First-principles data

## palladium in place of an niobium atom in amorphous NbN, arithmetic mean over sites
PBEsol on r2SCAN geometries results
remark: not checked against measurements; a learned potential made the glass; only 1 site gave a value; sites were chosen for an easy hop of the host's atom
activation energy of the vacancy hop relative to that of Nb itself (difference in barriers minus vacancy binding): 0.00 eV

## zinc in place of an niobium atom in amorphous Ni60Nb40, arithmetic mean over sites
r2SCAN results
remark: this method missed its lab check; a learned potential made the glass; only 2 sites gave a value; sites were chosen for an easy hop of the host's atom
activation energy of the vacancy hop relative to that of Nb itself (difference in barriers minus vacancy binding): -0.27 eV

## gold in place of an niobium atom in amorphous Ni60Nb40, arithmetic mean over sites
PBEsol on r2SCAN geometries results
remark: the same calculation in r2SCAN missed its lab check; a learned potential made the glass; only 2 sites gave a value; sites were chosen for an easy hop of the host's atom
activation energy of the vacancy hop relative to that of Nb itself (difference in barriers minus vacancy binding): 0.19 eV